DFT results

We ran PBEsol on rescaled r2SCAN geometries on the Al_Mo + N_i defect complex in cubic Mo (Im3̄m, No. 229) (supercell, N_sites = 108) (remark: not checked against measurements; the interaction reaches far, so further shells and periodic images may matter) and found that its binding energy (of the most stable configuration found, positive if they attract) is 0.641 eV.
We ran ωB97M-V//ωB97X-D3(BJ) on gaseous BrO2 (name: bromine dioxide) and found that its change in the anion's energy on relaxing from the neutral's geometry is -0.26 eV.